Simulation summary

PBEsol on r2SCAN geometries predicts that Sb migration by the vacancy mechanism in W in Pm-3n (on W's site, paired with a vacancy of W) (remark: the same calculation in r2SCAN missed its lab check on differences between solutes) has an activation energy of diffusion with equilibrium vacancies of 6.09 eV and an extrinsic diffusion activation energy (fixed vacancy concentration) of 2.34 eV.
optB86b-vdW on r2SCAN geometries predicts that Pt migration by the vacancy mechanism in RuSi in Pm-3m (on Ru's site, paired with a vacancy of Ru, rich limits set by the pure elements or spontaneous vacancies, ignoring other compounds) (remark: the same calculation in r2SCAN missed its lab check; may not be converged with the cell's size; an upper bound; diffusion in real samples may be far faster) has a diffusion activation energy at the equilibrium vacancy concentration under Ru-rich conditions of 4.74 eV and a diffusion activation energy at the equilibrium vacancy concentration under Si-rich conditions of 4.14 eV.
r2SCAN meta-GGA predicts that vacancy-mediated vanadium diffusion in Hf in P6₃/mmc, No. 194 (substitutional on the Hf site, paired with V_Hf) (remark: this method missed its lab check on differences between solutes) has an activation energy of diffusion with equilibrium vacancies of 3.20 eV and an extrinsic diffusion activation energy (fixed vacancy concentration) of 0.68 eV.
optB86b-vdW on r2SCAN geometries predicts that vacancy-mediated Ge diffusion in C1 Nb1 in Fm3̄m, No. 225 (at a C lattice site with a paired C vacancy, rich limits bounded by the pure elements or by spontaneously forming vacancies, no competing compounds included) (remark: the same calculation in r2SCAN missed its lab check; diffusion in real samples may be far faster) has a diffusion activation energy at the equilibrium vacancy concentration under Nb-rich conditions of 3.26 eV and a diffusion activation energy at the equilibrium vacancy concentration under C-rich conditions of 3.39 eV.
r2SCAN meta-GGA gives Y migration by the vacancy mechanism in OsAl in Pm-3m (on Os's site, paired with a vacancy of Os, rich limits set by the pure elements or spontaneous vacancies, ignoring other compounds) (remark: this method missed its lab check; an upper bound; diffusion in real samples may be far faster) a diffusion activation energy at the equilibrium vacancy concentration under Os-rich conditions of 3.98 eV and a diffusion activation energy at the equilibrium vacancy concentration under Al-rich conditions of 3.09 eV.
optB86b-vdW on r2SCAN geometries gives vacancy-mediated Y diffusion in Re in P6₃/mmc, No. 194 (substitutional on the Re site, paired with V_Re) (remark: the same calculation in r2SCAN missed its lab check on differences between solutes; may not be converged with the cell's size) an activation energy of diffusion with equilibrium vacancies of 4.14 eV and an extrinsic diffusion activation energy (fixed vacancy concentration) of 0.80 eV.